Computed values

Formula & Symmetry & Case & Theory & Remark & Result \\
\hline
Ti3C2N & P-3m1 & +2.4% uniaxial strain along [1-100] & r2SCAN & without LO-TO splitting & highest zone-center phonon 693 cm⁻¹ \\
V2Pd3 intermetallic & I4/mmm, no. 139 & - & r2SCAN+rVV10 & - & density of states within about 0.2 eV of the Fermi level 0.964 states/eV per atom \\
Ba3Mg2Zn & P4/mmm & - & AM05 & - & formation energy -0.04 eV per atom \\
BTaO4 & I41/amd & - & PBEsol & - & theoretical band gap 3.55 eV \\
AgPN2 & I-42d, no. 122 & - & vdW-DF3-opt1 & - & formation energy -0.19 eV per atom \\
KPtO6I & P312, no. 149 & - & LDA & - & volume 15.0 Å³ per atom \\
magnesium tin sulfide (MgSnS2) & P63mc, no. 186 & - & rVV10 & - & lowest optical phonon at the zone centre (negative if imaginary) 23.85 cm⁻¹ \\
MoPt2Au intermetallic & P4/mmm, no. 123 & - & HSE06 & - & theoretical band gap 0.00 eV \\
Sc2PbTiO6 & R3 & +1.2% biaxial strain in the (0001) plane & MACE-MPA-0 (machine-learned potential) & - & energy relative to the unstrained cell 3.214 meV/atom; mean in-plane stress, positive in tension 3.311 GPa \\
Co4Hf3Ga intermetallic & Im-3m, no. 229 & - & HSE12 & - & density of states within about 0.4 eV of the Fermi level 0.355 states/eV per atom; spin polarisation near the Fermi level 41.78 %; largest spin moment on one atom 1.615 μB; energy of mixing from CoGa and CoHf in the Pm-3m structure -4.696 meV/atom \\
V4Nb intermetallic & R-3m, no. 166 & under 12 GPa pressure & PET-OMAD-S (machine-learned potential) & - & lowest optical phonon at the zone centre (negative if imaginary) 164.6 cm⁻¹ \\
Al3GaP2Bi2 & C2, no. 5 & - & PBEsol & - & formation energy -0.17 eV per atom \\